Simulation summary

## SnVO2 [R-3m], (11-20) surface plane, 6.1 Å thick film
HSE03 results
largest on-site spin moment: 2.128 μB

## B-Ta2O5 [C2/c], (001) surface, 8.0 Å film
PBEsol results
surface energy: 1.63 J m-2

## stannite Cu2HgSiTe4 [I-42m], (100) surface, 15.2 Å film
PBEsol results
conduction band minimum below the vacuum level: 4.71 eV

## Ga2IrSr2 [C2/m], neutral gallium self-interstitial, 30 atoms per supercell
r²SCAN results
density of electronic states g(E) within roughly 0.4 eV on either side of the Fermi level: 0.601 states/eV per atom

## Pt6Y2P [R-3m], (0001) surface plane, 22.7 Å thick film
r2SCAN+SOC results
vacuum work function: 4.75 eV

## Ni3PdPtFe3 [P4mm], copper substituting for palladium, 1 out of 4
r²SCAN results
substitution energy: 0.54 eV

## AgCdY10 [I4/mmm]
r²SCAN results
aggregate shear-wave velocity VS: 2.012 km s⁻¹
θD^el: 213.5 K

## Cd2La2AgKF12 [P-6]
PBEsol results
volume: 13.7 Å^3/atom

## Pd8Pt2Mg [P-1], neutral palladium vacancy (site 4 of 4), relative to the pure elements, supercell of 33 atoms
PBEsol results
formation energy: 1.51 eV

## In8RhSc2 [P4/mmm]
r²SCAN results
density of electronic states g(E) within roughly 0.4 eV on either side of the Fermi level: 0.355 states/eV per atom

## CoPtCu [P4mm]
r²SCAN results
unit-cell parameter a: 2.699 angstrom
lattice constant c: 10.45 angstrom
density ρ: 13.85 g cm⁻³
average nearest-neighbor distance: 2.550 angstrom
min. internuclear distance: 2.451 angstrom

## TiTl2LiCl6 [R-3]
r2SCAN+rVV10 results
remark: doubtful: the run may have ended in a false, metastable or unconverged electronic or spin state
calculated electronic band gap: 0.00 eV

## VCu4Ru4 [I4/mmm]
MACE-MPA-0 (machine-learned potential) results
elastic modulus C44: 109.3 GPa
ω_max(Γ) of the simulation cell: 193.9 cm-1
Poisson's ratio (Hill): 0.353
polycrystalline longitudinal elastic wave velocity vl: 5.329 km s⁻¹
aggregate shear-wave velocity VS: 2.537 km s⁻¹
θD^el: 362.2 K

## Pt2Se3Te [P2/m]
rVV10 results
volume: 23.0 Å^3/atom

## Cu2Mg2Ca [P-1]
HSE12s results
density of electronic states g(E) within roughly 0.4 eV on either side of the Fermi level: 0.410 states/eV per atom

## Zn6Au3PdNi2 [I4mm]
SevenNet-0 (machine-learned potential) results
K0: 127 GPa